Calculated properties

## ordered LuIn0.125Al0.875O3 in P-1, no. 2
PBE0 results
volume: 10.3 Å^3/atom

## W2NaO4F5 in P1, no. 1
r²SCAN+rVV10 results
volumetric mass density: 5.37 g/cm3
decomposition energy (negative if stable): 80 meV atom⁻¹
cohesive energy (E_coh): 5.45 eV/atom